DFT (r2SCAN) gives La5RuPt2 [C2/m] a permittivity at 633 nm (ε1) of -3.7 and a permittivity at 633 nm (ε2) of 16.
DFT (r2SCAN) gives ScAgAu2Al2 [P-3m1, No. 164] a permittivity at 633 nm (ε1) of -6.2 and a permittivity at 633 nm (ε2) of 17.
DFT (r2SCAN) gives Ba2Pt4GaSn3 [P-4m2, No. 115] a permittivity at 633 nm (ε1) of -9.5 and a permittivity at 633 nm (ε2) of 16.
DFT (r2SCAN) gives YNiGa3Al [Cmcm, No. 63] a permittivity at 633 nm (ε1) of -1.5 and a permittivity at 633 nm (ε2) of 27.
DFT (r2SCAN) predicts that MgPd6Au5 [Cmmm, No. 65] has a permittivity at 633 nm (ε1) of -9.4 and a permittivity at 633 nm (ε2) of 18.
DFT (r2SCAN) predicts that MgHf2In3 [Cmmm, No. 65] has a permittivity at 633 nm (ε1) of 7.3 and a permittivity at 633 nm (ε2) of 23.
DFT (r2SCAN) predicts that ScMg2Pd2Zn2 [C2/m, No. 12] has a permittivity at 633 nm (ε1) of -14 and a permittivity at 633 nm (ε2) of 20.
DFT (r2SCAN) gives NbPd5Al [P4/mmm, No. 123] a permittivity at 633 nm (ε1) of 19 and a permittivity at 633 nm (ε2) of 37.